First-principles data

- 4H-SiC (space group P63mc), Ga on Si's site next to Sc on Si's site, in its lowest form at each charge: r²SCAN (remark: the pair may not be bound; not checked against measurements) algebraically smallest eigenvalue of Pij, the elastic dipole tensor, in the -2 charge state with EF at the valence-band edge (positive if the crystal expands) 18.6 eV, P2 (principal elastic dipole components ordered P1 ≤ P2 ≤ P3, positive = expansive), q = -2, EF = E_VBM 20.4 eV, largest eigenvalue of the defect force-dipole tensor at charge -2, with the Fermi level at the valence band edge (positive when the defect expands the lattice) 22.5 eV
- aqueous equilibrium [Zn(C10H12N2O8)]²⁻ + H2O ⇌ [Zn(C10H12N2O8)(OH)]³⁻ + H⁺, ligand, in any protonation state: ethylenediaminetetraacetate: PBE0-D3(BJ)/SMD//B3LYP-D4 with no outer waters and a literature proton hydration energy (remark: the same calculation in ωB97M-V/SMD missed its lab check; the method's mean absolute error on like measurements is 4.1 log units) pK_a at 25 °C 21.6
- orthorhombic Hf0.5Zr0.5O2 between W(001) electrodes with 6.0 more O per nm², W atom (bonded to 1 C at 1.92 Å, 2 O at 2.00 to 2.15 Å and 5 W at 2.71 to 3.40 Å; bonded to the added C; 0.3 Å outside the electrode's outer plane that the polarization points towards) at C on O's site (in the electrode's outer plane that the polarization points towards) in a stack: PBEsol ΔSCF on r²SCAN geometries (remark: atoms' shifts narrowly missed their lab check; one small model of the interface; the stack has a lower, rebuilt form; atoms move off their sites) W 4f7/2 BE (vs. EF, calibrated to one measured line) 31.57 eV, W 4f CLS vs. the average BE in the defect-free electrode interior 0.52 eV, W 4f core-level shift in the initial-state approximation, relative to the average for atoms inside the electrode in the absence of the defect 0.64 eV, contribution of final-state effects to the tungsten 4f XPS shift from the mean peak position inside the electrode of the defect-free system -0.12 eV
- interstitial Cl in amorphous InGaZnO4 of low density (5.24 g/cm³), Fermi level at the conduction band minimum, against ½Cl2: DD-PBE0 (remark: a learned potential made the glass; not checked against measurements) σ(E_f) over sites, q = -1 0.21 eV
- the product complex of the gas-phase ligand exchange WH2Cl4 + SiH4 → WH3Cl3 + SiH3Cl, singlet: ωB97X-V W-Cl internuclear distance for the bond broken in going from reactants to products 3.86 Å, Mayer bond order of the reaction's scissile W–Cl bond 0.05, Si-H internuclear distance for the bond broken in going from reactants to products 3.22 Å, Mayer bond order of the reaction's scissile Si–H bond 0.00, r(W–H) for the bond made in the reaction 1.66 Å, Mayer bond order of the new W–H bond made by the reaction 0.90
- alpha-quartz GeO2, point defect Au(i): HSE06 (remark: a lower state may be missing; spin-orbit coupling matters here, and is left out; less sure for a partly filled d or f shell; the carriers may be the host's own; a charge may not be stable; the host's gap may be too narrow; this method missed its lab check) charge-state transition level (+3/+2) referenced to the VBM 0.67 eV, charge-state transition level (+3/+2) under the CBM 4.92 eV
- aqueous cleavage of the Si-O bond of Si(C(CH3)3)(CH3)2-OSiH3 (a cluster model of a silylated oxide or low-k film) by HF with H3O⁺, 3 further explicit waters, etchant at 1 mol/L, its parts already together, direct path with no adduct: ωB97M-V/SMD//B3LYP-D4 (remark: this method missed its lab check) ΔG‡ at 25 °C (maximum rise in G from the reactants or any prior minimum) 99.3 kJ mol⁻¹, log10(k_Eyring/s⁻¹) per bond at 25 °C with 1 mol/L pre-associated etchant -4.6
- amorphous In-Ga-Zn-O (In:Ga:Zn = 1:1:4), O atom (neighbours Ga at 1.84 Å (which has 4 O), Zn at 1.95 Å (4 O), Zn at 1.98 Å (5 O), Zn at 2.29 Å (4 O); 3.01 Å from the defect) at interstitial H (charge -1; as H on metal; nearest metals Zn at 1.6 Å, Zn at 1.7 Å, In at 2.9 Å, In at 2.9 Å and Zn at 3.0 Å): HSE06 ΔSCF on r²SCAN geometries (remark: not checked against measurements; a learned potential made the glass; usually not the lowest form at this charge; without the cell's charged background, about 0.2 eV higher per unit of positive charge) O 1s core-level binding energy shift relative to the O average in the defect-free film 0.30 eV
- gaseous Pd(MeCp)(allyl), name: (allyl)(methylcyclopentadienyl)palladium: binary-encounter-Bethe (BEB) theory on G0W0 levels//ωB97X-D3(BJ) (remark: not checked against measurements) total electron ionization (EI) cross-section maximum 31.0 Å², energy of the electron-impact ionisation cross-section maximum 72 eV
- molybdenum carbide (Mo2C) (space group Pbcn, #60), chlorine hopping between interstitial positions: RPBE on rescaled r²SCAN geometries (remark: not checked against measurements; the lowest interstitial has a host atom off its site, which may take a high barrier to reach; in the undisturbed crystal it would dissolve less, bind to vacancies more strongly and perhaps move faster; the small cell strains the saddle, raising its energy; reaching this path from the most stable site may cost more) [001] migration barrier ΔE_mig without zero-point vibrational energy (ZPVE) 0.63 eV, activation energy for migration parallel to [001] including r2SCAN zero-point energy 0.61 eV
- In-Zn-O in the amorphous phase (In:Zn at. ratio 2:1), O atom (bonded to 3 In and 1 Zn; to 1 In and 2 Zn without the defect; 2.65 Å from the defect) at interstitial H (charge -1; as H on metal; nearest metals Zn at 1.7 Å, In at 1.9 Å, Zn at 2.8 Å, Zn at 3.0 Å and Zn at 3.4 Å): HSE06 on r²SCAN geometries (remark: such values missed their lab check; a learned potential made the glass; usually not the lowest form at this charge; includes a lasting rearrangement of the glass) ¹⁷O quadrupolar coupling constant C_Q -2.11 MHz
- aqueous-phase HF2⁻ attack cleaving the Si–O linkage of a SiF3-OB(OH)2 cluster representing borosilicate glass, 3 further explicit waters, etchant at 1 mol/L, associative path: PBE0-D3(BJ)/SMD//B3LYP-D4 (remark: this method missed its lab check) ΔG(IM2) relative to isolated reactants (adduct, T = 25 °C) -19.2 kJ mol⁻¹